Crystal; Space group; Case; Functional; Result
CSi₆Sn; #156; point defect Ge_Sn, 1-in-4 replacement; r2SCAN meta-GGA; "lattice constant a 3.740 Å; lattice constant c 12.51 Å; mean distance from the doped site to its nearest neighbour 2.028 Å; change in volume per atom -1.272 %"
Na₂Nb₂SSe₃; #156; -; r2SCAN meta-GGA; "lattice constant a 3.526 Å; lattice constant c 14.68 Å"
FrBrCl3; P1; -; r2SCAN meta-GGA; "lattice constant a 5.596 Å; lattice constant b 7.405 Å; lattice constant c 9.540 Å"
BaF₅Y; #15; point defect La_Y, 1-in-4 replacement; DFT (PBEsol); "lattice constant a 4.416 Å; lattice constant b 16.22 Å; lattice constant c 5.895 Å; mean distance from the doped site to its 8 nearest neighbours 2.391 Å; change in volume per atom 2.541 %"
orthorhombic silicon(IV) sulfide; -; point defect Ga_Si, 1-in-12 replacement; r²SCAN+D3(BJ); "lattice constant a 5.354 Å; lattice constant b 9.780 Å; lattice constant c 5.551 Å; mean distance from the doped site to its 4 nearest neighbours 2.273 Å; change in volume per atom -0.188 %"
S₄TaW; #59; -; r²SCAN+D3(BJ); "lattice constant a 3.250 Å; lattice constant b 12.23 Å; lattice constant c 5.638 Å"
CLaSi₂W₂; #123; point defect Bi_Si, 1-in-8 replacement; r2SCAN meta-GGA; "lattice constant a 4.251 Å; lattice constant c 5.599 Å; mean distance from the doped site to its 5 nearest neighbours 2.799 Å; change in volume per atom 3.023 %"
Au₃Cu₂Zr₃; #189; point defect Sc_Zr, 1-in-9 replacement; r2SCAN meta-GGA; "lattice constant a 6.898 Å; lattice constant c 3.487 Å; mean distance from the doped site to its 10 nearest neighbours 2.886 Å; change in volume per atom -0.229 %"
RuCoNi; Pmm2; -; DFT (PBEsol); "lattice constant a 2.573 Å; lattice constant b 3.556 Å; lattice constant c 7.528 Å; density 10.54 g/cm³; mean distance to the nearest neighbour 2.429 Å; mean distance from Ni to its 12 nearest neighbours 2.522 Å"
AgAlHg₂S₄; #121; -; HSE06 hybrid DFT; "lattice constant a 5.843 Å; lattice constant c 11.07 Å; density 5.839 g/cm³; mean distance to the nearest neighbour 2.379 Å; shortest distance between two atoms 2.266 Å"
zinc germanium diarsenide; #115; point defect Bi_Ge, 1-in-8 replacement; r2SCAN meta-GGA; "lattice constant a 4.033 Å; lattice constant c 5.693 Å; mean distance from the doped site to its 4 nearest neighbours 2.767 Å; change in volume per atom 2.796 %"
Ag₂Al; #189; -; r2SCAN meta-GGA; "lattice constant a 7.726 Å; lattice constant c 2.863 Å"